{"formula": "RbCuC2", "sg": "P4/mmm", "xc": "HSE06", "calculated least direct gap [eV]": 3.11, "calculated band gap with spin-orbit coupling [eV]": 2.93}
{"formula": "CaAu4Cd2", "sg": "I4/mmm", "xc": "r²SCAN", "reflectance (450 nm) [%]": 66, "reflectance (550 nm) [%]": 75, "reflectance (633 nm) [%]": 71, "reflectance (650 nm) [%]": 70}
{"formula": "Ti₄CuAu₃", "sg": "P4mm, no. 99", "xc": "r²SCAN", "calculated band gap [eV]": 0.0}
{"formula": "La2Ga3Ge", "sg": "Fmmm", "xc": "r²SCAN", "interband ε2 (0.5 eV)": 4.7, "interband ε2 (0.75 eV)": 4.4, "interband ε2 (1 eV)": 11, "interband ε2 (1.25 eV)": 26, "interband ε2 (1.5 eV)": 34, "interband ε2 (2 eV)": 16}